Calculated properties

Task: estimate the PET-OMAD-S (machine-learned potential) result for In7As6Sb (space group I-4m2).
Answer: E_form -0.17 eV atom⁻¹

Task: estimate the HSE06 result for ZnCdCaS3 (space group P3m1) (+2% equibiaxial strain in (0001)).
Answer: computed bandgap energy 2.37 eV

Task: estimate the GFN1-xTB (tight binding) result for NbMo2TiS8 (space group P3m1) ([1-100] axis strained uniaxially by -1%).
Answer: N(E) within ~0.4 eV of EF 0.426 states/eV per atom, elastic strain energy 0.583 meV/atom and uniaxial stress σ (positive in tension) -1.226 GPa

Q: What does r2SCAN give for NbYCS (space group R3m) (at 6 GPa)?
A: The dilatation ΔV/V is -3.604 %.

Q: What does r2SCAN give for InAlSe3 (space group P63/mmc) (remark: doubtful: it includes the strain energy of another functional's geometry)?
A: The E_form is -0.71 eV atom⁻¹.

Task: estimate the PBE result for AlGaS3 (space group Cc) (-0.75% equibiaxial strain in (001)).
Answer: effective mass of electrons 0.39 m₀

Q: What does optB88-vdW give for KI (space group Fm-3m)?
A: The effective mass of electrons is 0.32 m₀.
When KI (Fm-3m) is measured, the electron mass is 0.536 m_e (polaron mass, cyclotron resonance).

Task: estimate the BLYP result for PtRuNa4Sb4 (space group C2/m) ([010] axis strained uniaxially by +2.25%).
Answer: volume 28.0 Å^3/atom

Task: estimate the HSE06@PBE result for In2GaAlN4 (space group I-42m).
Answer: computed smallest valence-to-conduction band gap at the same k-point 1.668 eV

Q: What does r2SCAN+D4 give for alpha-quartz SiO2 (space group P3221)?
A: The effective mass of electrons is 0.49 m₀.
Experimentally, SiO2 (amorphous) has an electron mass of 0.5 m_e (film, tunnelling effective mass, thermally grown thin oxide, Fowler-Nordheim tunnelling).

Q: What does LDA give for BHfN2Cl (space group I-4m2)?
A: The lowest q = 0 optical phonon frequency ν_opt (minus sign if imaginary) is 163.4 cm^-1, the mean clamped-ion dielectric constant is 6.122, the long-wavelength refractive index n∞ averaged over polarisation directions is 2.474 and the optical anisotropy Δn (ne − no) is 0.043.

Q: What does MACE-MPA-0 (machine-learned potential) give for MnVP (space group P4/nmm) (+1% equibiaxial strain in (110))?
A: The elastic strain energy is 3.244 meV/atom and the mean in-plane stress σ∥ (positive = tensile) is 4.304 GPa.